Simulation summary

MoOCl4 adsorbed on Mo(110) precovered with 23.2 B per nm², 1.12 nm² cell by rev-vdW-DF2 (remark: this method missed its lab check on clean surfaces; an adsorbed state may be short-lived; it may split as it lands; it binds differently on the clean surface) => adsorption energy relative to that on the clean surface (positive = destabilized) 4.07 eV
H2(ads) on PhEt/Ru(0001) (PhEt coverage 1.9 nm⁻²), 1.59 nm² cell, PhEt: ethylbenzene by RPBE//rev-vdW-DF2 (remark: the same calculation in rev-vdW-DF2 missed its lab check on clean surfaces; an adsorbed state may be short-lived; it may split as it lands; the clean surface's cell may differ in width) => adsorption energy relative to that on the clean surface (positive = destabilized) 0.22 eV
NH3 adsorbed on Rh(111) precovered with 1.3 (Cp) per nm², 1.57 nm² cell by r²SCAN+rVV10//rev-vdW-DF2 (remark: the same calculation in rev-vdW-DF2 missed its lab check on clean surfaces; the slab's lower magnetic state isn't used; the clean surface's cell may differ in width) => adsorption energy relative to that on the clean surface (positive = destabilized) 0.17 eV
Ir(MeCp)(chd) adsorbed on Ir(111) precovered with 3.7 NH per nm², 1.61 nm² cell, chd: 1,3-cyclohexadiene by optB88-vdW//rev-vdW-DF2 (remark: the same calculation in rev-vdW-DF2 missed its lab check on clean surfaces; the search may have missed a lower arrangement of the layer; it binds differently on the clean surface) => adsorption energy relative to that on the clean surface (positive = destabilized) 0.13 eV